Simulation summary

ordered inverse spinel manganese orthotitanate was studied in r²SCAN+U, where its energy lowering from the most stable collinear to a spiral spin structure equals 0.0 meV per magnetic atom, its magnitude of the spin-spiral wave vector q equals 0 ° per nm, its angular deviation δθ from collinearity for the nearest twisted spin pair in the magnetic spiral equals 0.00 deg and its proportion of the spin-twist energy penalty cancelled by competing interactions equals 50 %.